[ωB97M-V/C-PCM//B3LYP-D4] oxidation of the Si–H bond in SiH2(OH)-H by H2O2 in aqueous solution, extra explicit H2O: 3, etchant: 1 mol/L, path: alternative to lowest found, mechanism: multistep oxidation (remark: this method missed its lab check; probably too high, as this functional overestimates saddles with a long O-O bond): Δ‡G at 25 °C (greatest increase from the reactants or any preceding local minimum) = 127.5 kJ/mol
[HSE06 hybrid DFT] O vacancy next to 2 substitutional N on 2 neighboring O sites, near the interface of amorphous HfO2 on amorphous In3GaZn2O8, a-In3GaZn2O8 side of interface 1, d = 0.5 Å (remark: one site in one model; the glass itself may hold the carrier; involves a charge at which two N have bonded as N2 or its anion; the defect moves or rebonds away from this site; this method missed its lab check): defect level (+6/+5) above EV of a-In3GaZn2O8 = 1.67 eV